When monoclinic Th2C2Sb in No. 15 is calculated with r²SCAN, the density is 9.09 g/cm³, the energy above competing phases is -54 meV/atom, the cohesive energy is 6.66 eV/atom and the states at Fermi level is 0.19 per eV per atom.

When half-Heusler TiRhSb is calculated with r²SCAN, the shear modulus is 62 GPa and the Young's modulus is 164 GPa.

When rhombohedral Be6C2O3 in No. 167 is calculated with HSE06, the calculated band gap is 3.34 eV.

We ran r²SCAN on CoSiO4 in I-4 and found that its largest atomic moment is 3.03 μB, its magnetisation is 0.00 T and its lead of parallel spins over the best other order is -47 meV per magnetic atom.